According to r2SCAN, against HSE06's band edges, Ru on Hg's site in Cu2HgIn2S5 (Cm) has a defect's donor level, below the conduction-band bottom of 0.08 eV, a defect's deepest level, from the nearer band edge of 0.31 eV, a peak of the defect's emission of 0.28 eV and a defect's classical barrier to capture of 0.13 eV.
According to r2SCAN, against HSE06's band edges, an interstitial fluorine atom in wurtzite-stannite Cu2HgGeS4 has a defect's donor level, below the conduction-band bottom of 1.08 eV, a defect's acceptor level, above the valence-band top of 0.10 eV and a defect's deepest level, from the nearer band edge of 0.10 eV.